DFT results

NbZr3N4 (Pm-3m) / SevenNet-0 (machine-learned potential) / energy of mixing from ZrN and NbN in the Fm-3m structure: -13.17 meV/atom